Calculated properties

Crystal & Space group & Functional & Remark & Mixing energy relative to ScAsTe and LaAsTe in the Pnma structure [meV atom⁻¹] \\
\hline
LaScAs$_2$Te$_2$ & #31 & vdW-DF3-opt2 & doubtful: it includes the strain energy of another functional's geometry & 18.48 \\
La$_3$ScAs$_4$Te$_4$ & #6 & HSE06 & - & 19.79 \\